Simulation summary

harmonic transition-state theory on rev-vdW-DF2 gives the reaction Hf(CH3O)(MeCp)2(CH3)(NH)* → Hf(CH3O)(MeCp)2(NH)* + CH3* on Hf/N-terminated HfN(100) (remark: this method missed its lab check on barriers) a log10 k_f(200 °C) in s⁻¹ of 8.7, a log10 k_f(300 °C) in s⁻¹ of 9.4, a log10 k_f(400 °C) in s⁻¹ of 9.9 and a log10 of the reverse rate constant in s⁻¹ at 300 °C, per site at unit coverages of -0.8. r2SCAN ΔSCF on HSE06 geometries predicts that an O atom (bonded to 3 Zr at 2.00 to 2.58 Å; 2.4 Å from the defect's centre; 5.4 Å into the amorphous ZrO2 from the other interface) at interstitial H (charge -1; 5.2 Å into the amorphous ZrO2 from the interface) in a stack of bilayer of a-ZrO₂ on top of a-Al₂O₃ (remark: atoms' shifts narrowly missed their lab check; one small model of the interface; includes a wider rearrangement of the stack) has an O 1s core-level shift with respect to the mean binding energy in the interior of a-ZrO₂ without the defect of -0.51 eV. HSE06-D3(BJ)//r2SCAN+rVV10 predicts that the reaction Si-H* + W(NtBu)2(NMe2)2 → Si-NMe2* + WH(NtBu)2(NMe2) (ligand's swap with surface hydrogen) on Si(100)-(2×1):H (one H per dimer atom) (A_cell = 1.18 nm²) (remark: not checked against measurements) has an energy barrier relative to the adsorbed reactants of 0.94 eV, an energy of the activated complex with the isolated reactants taken as zero of 0.01 eV, a reverse activation energy relative to the adsorbed products of 0.72 eV and an overall ΔE‡ including the desorption step (greatest rise from any state to any that follows it) of 1.00 eV. r2SCAN+rVV10//rev-vdW-DF2 gives SiH₃N(CH₃)₂_ad → N(CH₃)₂_ad + SiH₃_ad on Nb-precovered NbSi₂(101̄2) (Si-term., 16.9 Nb_ad/nm²) (slab cell with a surface area of 1.53 nm²) (remark: the same calculation in rev-vdW-DF2 missed its lab check on clean surfaces' barriers; the surface itself rearranges; counts from the reactant's rearranged layer; the layer is metastable; only an estimate, as no saddle converged) an E_a,app (from the gas-phase reactant) of -3.35 eV. PBE0-D3(BJ)/SMD//B3LYP-D4 with no outer waters predicts that the aqueous conversion of [Pt(C2H7NO)2]²⁺ (square planar, singlet, ligand bound by 2 alcohol OH and 2 amine N, protonated at coordinated alcohol O ×2) to [Pt(C2H7NO)2(H2O)2]²⁺ (square planar, singlet, ligand bound by 2 amine N, protonated at alcohol O ×2) (balanced by liquid water; ligand, in any protonation state: ethanolamine) (remark: not checked against measurements) has a standard Gibbs energy change at 25 °C of 16.5 kJ mol⁻¹. r2SCAN+rVV10//rev-vdW-DF2 predicts that the reaction AlH2(Me-amd)* → AlH2* + Me-amd* on Al-terminated Ni2Al3(10-11) (Me-amd: N,N'-dimethylacetamidinate) (remark: the same calculation in rev-vdW-DF2 missed its lab check; the barrier may be far too high, as the path may not begin at the reactant's lowest pose; no saddle, as the path falls straight to the products) has an energy barrier of the proposed pathway from the adsorbed reactant of 0.60 eV and a peak energy of the proposed reaction pathway with respect to the gaseous reactant of -2.55 eV. DFT-r2SCAN predicts that an O atom (bonded to 2 In and 2 Zn; 3.16 Å from the defect) at interstitial H (charge -1; as H on metal; nearest metals Zn at 1.7 Å, In at 1.9 Å, Zn at 2.8 Å, Zn at 3.0 Å and Zn at 3.4 Å) in amorphous indium-zinc oxide (2:1 In:Zn) (remark: such values missed their lab check; a learned potential made the glass; usually not the lowest form at this charge; includes a lasting rearrangement of the glass) has a C_Q(¹⁷O) of -1.95 MHz and an asymmetry parameter of the nuclear quadrupole interaction of 0.53. RPBE//PBE0-D3(BJ) gives the gas-phase reaction CH3CH2NH2 → C2H5 + NH2 (remark: not checked against measurements) a heat of reaction, ΔH, at 298 K of 317.5 kJ mol⁻¹.